Computed values

1. Sn on Si's site near the interface of SiO2 on Si0.75Ge0.25(001) strained to Si, 1.1 Å into the amorphous SiO2 from interface 1, at a site bonded to 4 O: TASK (remark: one site in one model; shallow levels aren't counted) charge state stable throughout the band gap of Si0.75Ge0.25 0.00 e